{"formula": "SrMg2WN4", "sg": "Pmn2_1", "case": "at 300 K", "xc": "r²SCAN", "frequency below which heat is carried (50%) [cm-1]": 51, "frequency below which heat is carried (90%) [cm-1]": 143}
{"formula": "beta-WB", "sg": "Cmcm", "case": "at 300 K", "xc": "r²SCAN", "frequency below which heat is carried (50%) [cm-1]": 107, "frequency below which heat is carried (90%) [cm-1]": 168}
{"formula": "Bi2GeO5", "sg": "Cmc2_1", "case": "at 300 K", "xc": "r²SCAN", "frequency below which heat is carried (50%) [cm-1]": 42, "frequency below which heat is carried (90%) [cm-1]": 403}
{"formula": "Ba2Ni3F10", "sg": "C2/m", "case": "at 300 K", "xc": "r2SCAN+U", "frequency below which heat is carried (50%) [cm-1]": 41, "frequency below which heat is carried (90%) [cm-1]": 218}
{"formula": "Cd2SnAs4", "sg": "Pnma", "case": "at 600 K", "xc": "r2SCAN+rVV10", "frequency below which heat is carried (50%) [cm-1]": 24, "frequency below which heat is carried (90%) [cm-1]": 67}
{"formula": "CuAu-ordered Ga2AsP", "sg": "P-4m2", "case": "at 300 K", "xc": "r²SCAN", "frequency below which heat is carried (50%) [cm-1]": 56, "frequency below which heat is carried (90%) [cm-1]": 114}
{"formula": "matlockite-type BaHBr", "case": "at 300 K", "xc": "r2SCAN+rVV10", "frequency below which heat is carried (50%) [cm-1]": 57, "frequency below which heat is carried (90%) [cm-1]": 98}
{"formula": "NiMn2O4", "sg": "Imma", "case": "at 300 K", "xc": "r2SCAN+U", "frequency below which heat is carried (50%) [cm-1]": 80, "frequency below which heat is carried (90%) [cm-1]": 232}
{"formula": "CuMnTeO6", "sg": "P4_2nm", "case": "at 600 K", "xc": "r2SCAN+U", "frequency below which heat is carried (50%) [cm-1]": 97, "frequency below which heat is carried (90%) [cm-1]": 233}
{"formula": "MgGe(PO4)2", "sg": "C2/m", "case": "at 600 K", "xc": "r²SCAN", "frequency below which heat is carried (50%) [cm-1]": 110, "frequency below which heat is carried (90%) [cm-1]": 317}
{"formula": "ZnBe2Te3", "sg": "Cc", "case": "at 600 K", "xc": "r²SCAN", "frequency below which heat is carried (50%) [cm-1]": 40, "frequency below which heat is carried (90%) [cm-1]": 108}
{"formula": "Co21Ga2B6", "sg": "Fm-3m", "case": "at 300 K", "xc": "r²SCAN", "frequency below which heat is carried (50%) [cm-1]": 71, "frequency below which heat is carried (90%) [cm-1]": 198}
{"formula": "MnPSe3", "sg": "R-3", "case": "at 300 K", "xc": "r2SCAN+rVV10", "frequency below which heat is carried (50%) [cm-1]": 42, "frequency below which heat is carried (90%) [cm-1]": 81}
{"formula": "CeSe2S", "sg": "P2_1/m", "case": "at 300 K", "xc": "r2SCAN+rVV10", "frequency below which heat is carried (50%) [cm-1]": 40, "frequency below which heat is carried (90%) [cm-1]": 112}
{"formula": "SiTe2", "sg": "I-42d", "case": "at 300 K", "xc": "r2SCAN+rVV10", "frequency below which heat is carried (50%) [cm-1]": 35, "frequency below which heat is carried (90%) [cm-1]": 99}
{"formula": "half-Heusler TaCoSn", "case": "at 300 K", "xc": "r²SCAN", "frequency below which heat is carried (50%) [cm-1]": 88, "frequency below which heat is carried (90%) [cm-1]": 152}
{"formula": "LiVO2", "sg": "C2/m", "case": "at 600 K", "xc": "r2SCAN+U", "frequency below which heat is carried (50%) [cm-1]": 157, "frequency below which heat is carried (90%) [cm-1]": 440}
{"formula": "A7 P", "sg": "R-3m", "case": "at 300 K", "xc": "r2SCAN+rVV10", "frequency below which heat is carried (50%) [cm-1]": 145, "frequency below which heat is carried (90%) [cm-1]": 244}
{"formula": "Sr2Mn2O5", "sg": "Pbam", "case": "at 300 K", "xc": "r2SCAN+U", "frequency below which heat is carried (50%) [cm-1]": 77, "frequency below which heat is carried (90%) [cm-1]": 258}
{"formula": "LiBC", "sg": "P6_3/mmc", "case": "at 300 K", "xc": "r²SCAN", "frequency below which heat is carried (50%) [cm-1]": 255, "frequency below which heat is carried (90%) [cm-1]": 645}
{"formula": "SrCu2O3", "sg": "Cmmm", "case": "at 600 K", "xc": "r²SCAN", "frequency below which heat is carried (50%) [cm-1]": 78, "frequency below which heat is carried (90%) [cm-1]": 256}
{"formula": "In2TeO6", "sg": "Pnnm", "case": "at 600 K", "xc": "r²SCAN", "frequency below which heat is carried (50%) [cm-1]": 59, "frequency below which heat is carried (90%) [cm-1]": 128}
{"formula": "MgSc2SnO6", "sg": "R3", "case": "at 300 K", "xc": "r²SCAN", "frequency below which heat is carried (50%) [cm-1]": 74, "frequency below which heat is carried (90%) [cm-1]": 199}
{"formula": "MgNiO2", "sg": "R-3m", "case": "at 600 K", "xc": "r2SCAN+U", "frequency below which heat is carried (50%) [cm-1]": 130, "frequency below which heat is carried (90%) [cm-1]": 365}
{"formula": "Ca3ScRhO6", "sg": "R-3c", "case": "at 600 K", "xc": "r²SCAN", "frequency below which heat is carried (50%) [cm-1]": 98, "frequency below which heat is carried (90%) [cm-1]": 309}
{"formula": "PrPS", "sg": "Pnma", "case": "at 600 K", "xc": "r²SCAN", "frequency below which heat is carried (50%) [cm-1]": 62, "frequency below which heat is carried (90%) [cm-1]": 141}
{"formula": "TiAu4", "sg": "I4/m", "case": "at 600 K", "xc": "r²SCAN", "frequency below which heat is carried (50%) [cm-1]": 44, "frequency below which heat is carried (90%) [cm-1]": 102}
{"formula": "Sr2ZnPN", "sg": "P2_1/m", "case": "at 300 K", "xc": "r²SCAN", "frequency below which heat is carried (50%) [cm-1]": 55, "frequency below which heat is carried (90%) [cm-1]": 137}
{"formula": "MnFe3O5", "sg": "Cmcm", "case": "at 600 K", "xc": "r2SCAN+U", "frequency below which heat is carried (50%) [cm-1]": 88, "frequency below which heat is carried (90%) [cm-1]": 290}
{"formula": "MnCrVS4", "sg": "Cm", "case": "at 600 K", "xc": "r²SCAN", "frequency below which heat is carried (50%) [cm-1]": 63, "frequency below which heat is carried (90%) [cm-1]": 154}
{"formula": "Ag2MgSiS4", "sg": "I-42m", "case": "at 300 K", "xc": "r²SCAN", "frequency below which heat is carried (50%) [cm-1]": 44, "frequency below which heat is carried (90%) [cm-1]": 244}
{"formula": "MgAs2", "sg": "I4_122", "case": "at 300 K", "xc": "r²SCAN", "frequency below which heat is carried (50%) [cm-1]": 43, "frequency below which heat is carried (90%) [cm-1]": 120}